Simulation summary

When ordered HfTe0.75Se0.25 (space group I4mm) is calculated with rev-vdW-DF2 (remark: doubtful: it includes the strain energy of another functional's geometry), the alloy formation enthalpy from the P4/nmm parent compounds HfTe and HfSe is 14.93 meV atom⁻¹.